Calculated properties

Task: estimate the PET-OMat-S (machine-learned potential) result for BaNi2Cd (R-3m) (lattice parameters set to BaRh2Cd values) (remark: without LO-TO splitting).
Answer: highest phonon wavenumber at q = 0 (without LO–TO splitting) 161 cm^-1